{"formula": "RhCl₂ on Al/Rh-terminated RhAl(110) in the presence of preadsorbed AlCl (5.9 × 10¹⁴ cm⁻²)", "case": "1.01 nm² cell", "xc": "r²SCAN+rVV10//rev-vdW-DF2", "remark": "the same calculation in rev-vdW-DF2 missed its lab check on clean surfaces; the layer rearranges into a higher form than its reference, and a lower one may exist; an adsorbed state may be short-lived", "formation energy E_f with respect to solid rhodium and gaseous HCl and H₂ [eV]": 0.00, "adsorption energy difference from the bare surface (positive if weaker) [eV]": 1.85}
{"formula": "amorphous indium gallium zinc oxide (In:Ga:Zn = 2:3:1 in atomic ratio) with interstitial oxygen", "case": "at a site where it rests at charge 0 as a peroxide ion, with O bonded to Ga at 2.09 Å, In at 2.26 Å, In at 2.42 Å, and O bonded to In at 2.18 Å, In at 2.28 Å, Fermi level at the conduction band minimum, against ½O2", "xc": "HSE06 (relaxed in HSE06)", "remark": "a learned potential made the glass; not checked against measurements, and a related check on crystals missed; one site in one model", "energy of formation for charge state 0 [eV]": 0.92}